Simulation summary

compound	space group	case	method	result
monoclinic K2Fe2O5	No. 12	-	r2SCAN+U	computed smallest direct band-gap energy Eg,dir 1.24 eV
tetragonal rubidium peroxide	No. 136	-	r2SCAN	magnetization M 0.00 μ_B/atom
trigonal Zn4CoO5	No. 156	-	r2SCAN+U	magnetization M 0.00 μ_B/atom
orthorhombic Ta2NiSi2	No. 71	compare: mixture	PBEsol against the same mixture	PBEsol decomposition energy ΔE_decomp (compound minus competing-phase mixture) -20 meV/atom
CoFeO(PO4)	Imma	-	r2SCAN	computed band gap Eg 0.00 eV
MnO	P63/mmc	transition: Néel	r2SCAN+U fit to orders, mean field	T_N^MF (total-energy mapping) 242 K
Cd(BF4)2	I4/m	-	r2SCAN0	magnetization M 0.00 μ_B/atom
Rb2CdI4	P21/m	-	r2SCAN+rVV10	mass density 4.20 g/cc; E_hull (compound itself excluded from the hull) 5 meV/atom; E_coh 2.55 eV atom⁻¹
hexagonal lanthanum oxyfluoride	No. 189	-	HSE06	computed band gap Eg 4.38 eV
monoclinic FeSiN2	No. 9	-	r2SCAN	incompressibility 205 GPa
trigonal KTaV2O8	No. 164	no spin	r2SCAN	shear elastic modulus 26 GPa; modulus of elasticity in tension 65 GPa
CsKSe	P4/nmm	-	HSE06	magnetization M 0.00 μ_B/atom